DFT results

Task: estimate the PBEsol result for Si$_2$GeC$_3$ (space group Cm) (Cm chemical order, 36% hetero-pairs).
Answer: E − E(Cm order, 50% unlike pairs) 5.085 meV per atom